Computed values

compound	symmetry	case	functional	formation energy E_f [eV]
MnVP2O8F2	P-1, no. 2	neutral oxygen vacancy defect (site 2 of 4), 28-atom cell, from the pure elements	r2SCAN	2.35